{"compound": "SnPtS₃Se", "space_group": "C2/m", "method": "PBEsol", "hole eff. mass (directional harmonic avg.) [m_e]": 0.722, "Voigt–Reuss–Hill shear modulus [GPa]": 26.90, "aggregate Young's modulus Y (VRH) [GPa]": 66.75, "νH": 0.241, "longitudinal sound velocity vl (polycrystalline) [km s⁻¹]": 3.627}